First-principles data

the orthorhombic YSbTe (101) surface (space group Pnma) was studied in r²SCAN+rVV10, where its surface energy per unit area equals 0.8 J/m2. Within r²SCAN+rVV10, the rhombohedral BiSc3Te2 (01-15) surface (space group R-3m) is found to have a surface energy per unit area of 0.8 J/m2.